At the r2SCAN+rVV10 level, a surface Ge atom (bonded to H and 2 Ge, and to F of the adsorbate; 1.4 Å below the adsorbate-free surface's top heavy atom) beside reacted XeF2 (split into Xe (with no bond to the surface), F (on Ge) and F (on Si)) on dimer-reconstructed Si0.5Ge0.5(100) bearing OH on Si and H on Ge in all dimers, in an alternating left-right pattern along the row (coverage 0.82 per nm²) (remark: one random arrangement of the alloy; other products may be lower) shows a Ge–H bond length of 1.53 Å, a d(Ge–Ge) of 2.44 Å and a bond length between surface Ge and adsorbate F of 1.80 Å.